Simulation summary

When thermal ALD of Ru on Ru(0001) from Ru(acac)3, then Zn(C2H5)2 (doses: 10 Pa for 2 s then 100 Pa for 10 s, with 5 s purges, acac: acetylacetonate) is calculated with a mean-field microkinetic model on rev-vdW-DF2 (worse than guessing on published processes) (remark: this model missed its lab check; the model has no sink for the precursor's carbon, so any that stays limits growth; no growth of Ru, with solid C favoured; that may be false, as this functional puts deposition too far uphill; not yet steady; the outcome rests on a by-product's vapour pressure, which is very unsure), the net Ru growth per cycle (100 °C) is 0.00 atoms/nm².